DFT results

K$_4$(O$_2$)Cl$_2$ (#139) | r²SCAN+rVV10 | calculated density 2.06 g/cm³ | formation energy with respect to competing phases 57 meV atom⁻¹ | cohesive energy per atom 3.20 eV/atom
Zr$_2$RhIrGeTe (#25) | r²SCAN | calculated density 9.35 g/cm³ | formation energy with respect to competing phases 1 meV atom⁻¹ | cohesive energy per atom 6.00 eV/atom
In$_2$TiSe$_5$ (#12) | r²SCAN | calculated density 5.34 g/cm³ | formation energy with respect to competing phases 76 meV atom⁻¹ | cohesive energy per atom 3.61 eV/atom
Hf$_3$SnO$_8$ (#215) | GGA-PBEsol | calculated density 9.86 g/cm³ | formation energy with respect to competing phases 53 meV atom⁻¹
CdZnSn2GeTe5 (R3m) | r²SCAN | calculated density 5.92 g/cm³ | formation energy with respect to competing phases 40 meV atom⁻¹ | cohesive energy per atom 2.74 eV/atom
K2Cu3Se2Br (R-3m) | r²SCAN+rVV10 | calculated density 3.84 g/cm³ | formation energy with respect to competing phases 70 meV atom⁻¹ | cohesive energy per atom 3.47 eV/atom
Mg$_6$Ga$_2$N (#123) | r²SCAN | calculated density 3.18 g/cm³ | formation energy with respect to competing phases 48 meV atom⁻¹ | cohesive energy per atom 2.62 eV/atom | density of states at the Fermi level 0.28 per eV per atom
Si$_3$As$_2$S$_3$ (#44) | r²SCAN+rVV10 | calculated density 3.19 g/cm³ | formation energy with respect to competing phases 72 meV atom⁻¹ | cohesive energy per atom 4.12 eV/atom
RbCu$_2$I$_2$Br (#44) | r²SCAN+rVV10 | calculated density 4.84 g/cm³ | cohesive energy per atom 2.98 eV/atom
Ba$_2$SrC$_6$F$_5$ (#156) | r²SCAN | calculated density 4.74 g/cm³ | formation energy with respect to competing phases 46 meV atom⁻¹ | cohesive energy per atom 6.24 eV/atom | density of states at the Fermi level 0.12 per eV per atom
Ag2Mo3Te6 (C2/m) | r²SCAN+rVV10 | calculated density 8.02 g/cm³ | cohesive energy per atom 3.69 eV/atom | density of states at the Fermi level 0.162 per eV per atom
LiMgTa$_2$HO$_4$ (#188) | r²SCAN | calculated density 7.94 g/cm³ | formation energy with respect to competing phases 123 meV atom⁻¹ | cohesive energy per atom 5.88 eV/atom